Simulation summary

Formula & Space group & Case & Theory & Remark & Result \\
\hline
Pd2TeSe6 & P-31m & (0001) surface, 14.5 Å film & HISS & doubtful: it includes the strain energy of another functional's geometry & surface energy 0.08 J/m^2 \\
K2HOCl & P21/m & - & hybrid DFT (HSE06) & - & minimum atomic pair distance r_min 0.960 Å \\
KICl2 & P63/mmc & Rb substituting for K, 1 in 8 & hybrid DFT (HSE06) & doubtful: it includes the strain energy of another functional's geometry & substitutional energy -0.03 eV \\
Cu4La3SbO4S2Se2 & I4mm & - & DFT (PBEsol) & - & V/N 16.5 Å3/atom \\
Sr2LuNbO6 double perovskite & - & neutral lutetium monovacancy (V(Lu)), 40-atom cell, μ_i = μ_i(pure element) & hybrid DFT (HSE06) & doubtful: it includes the strain energy of another functional's geometry & formation energy E_f 14.46 eV \\
Tb2Fe2CSi2 & C2/m & (010) surface, 3.9 Å film & DFT (PBEsol) & - & surface energy 2.33 J/m^2 \\
Sc7NiI12 & R-3 & neutral scandium interstitial (Sc(i)), supercell of 40 atoms & B1WC & doubtful: the cells may be in different spin or electronic states, so their differences needn't come from the stated change & calculated max. energy gap near E_F 0.836 eV; calculated energy separation between the highest filled and lowest empty states 0.836 eV; total spin magnetic moment of the cell 1 μ_B \\
CaY6Se8 & Fm-3m & - & DFT (PBEsol) & - & ΔE_f -1.93 eV atom⁻¹ \\
Hf2MnCo3 & R-3m & - & hybrid DFT (HSE06) & - & electronic DOS in a window of about ±0.4 eV centered on the Fermi energy 0.411 states/eV per atom; DOS spin polarization near E_F -4.51 %; largest on-site spin moment 3.263 μ_B \\
CaAg2GeSi & I4mm & neutral antisite silicon on the germanium sublattice (Si(Ge)), 25-atom cell, μ_i = μ_i(pure element) & hybrid DFT (HSE06) & doubtful: it includes the strain energy of another functional's geometry & formation energy E_f 0.08 eV \\
AuTlBr4 & C2/m & freestanding sheet, thickness of 2 layers & SG4 & - & CBM depth below vacuum 5.55 eV \\
PtZnAg7 & Imm2 & - & DFT (PBEsol) & - & ΔE_f -0.04 eV atom⁻¹ \\
RuRh4Pt4 & I4/mmm & (100) surface, 16.3 Å film & DFT (PBEsol) & - & surface energy 2.60 J/m^2 \\
YB & R-3m & gallium replacing boron (Ga(B)), 1 of 14 replaced & r²SCAN+SOC & doubtful: it includes the strain energy of another functional's geometry & substitutional energy 0.60 eV \\
LaScNi4 & F-43m & neutral antisite scandium on the lanthanum sublattice (Sc(La)), 24-atom cell, μ_i = μ_i(pure element) & DFT (r2SCAN) & - & formation energy E_f -0.97 eV \\
SrCuPtGe2 & I-4m2 & silicon replacing germanium (Si(Ge)), 1 of 10 replaced & r²SCAN+SOC & - & electronic DOS in a window of about ±0.4 eV centered on the Fermi energy 0.436 states/eV per atom \\